a-InGaZnO4 (cooling rate 270 K/ps), Ga atom (bonded to 4 O; 2.69 Å from the defect) at an O vacancy holding one H (charge -1; as H on metal; the missing O was bonded to 1 In, 1 Ga and 1 Zn; nearest metals Zn at 1.6 Å, In at 2.0 Å, Ga at 2.5 Å, Zn at 3.1 Å and Zn at 3.5 Å) by r2SCAN (remark: such values missed their lab check; a learned potential made the glass; it may ionize in a larger cell; metals trap two of the electrons, and in HSE06 such forms are almost never as stable as charge +1; includes a lasting rearrangement of the glass) → quadrupole coupling C_Q of ⁷¹Ga -15.8 MHz, field-gradient asymmetry η 0.83